DFT results

Formula & Symmetry & System & Theory & Remark & Result \\
\hline
germanium & - & tungsten at a substitutional site, net spin 2 μB at charge 0 and 1 μB at charge -1 & HSE06 & the spin is unsure & transition level above valence band (0/-1) 0.72 eV; transition level below conduction band (0/-1) 0.07 eV \\
cubic diamond (carbon) & - & chlorine at a substitutional site, net spin 1 μB at charge +2 and 2 μB at charge +1 & r²SCAN & the spin is unsure; this method missed its lab check & transition level above valence band (+2/+1) 0.69 eV; transition level below conduction band (+2/+1) 3.67 eV \\
monoclinic zirconium oxide & - & pair made of a chlorine dopant on an oxygen site and a silicon dopant on a zirconium site, in its lowest form at each charge & r²SCAN & not checked against measurements & transition level above valence band (+1/-1) 4.10 eV; pressure coefficient of the transition level's height above the valence band (+1/-1) 5 meV/GPa; pressure coefficient of the transition level's depth below the conduction band (+1/-1) -4 meV/GPa \\
zinc-blende GaAs & F-43m & Zr on Ga's site, net spin 0 μB at charge +1 and 1 μB at charge 0 & HSE06 & - & transition level above valence band (+1/0) 1.03 eV; transition level below conduction band (+1/0) 0.32 eV \\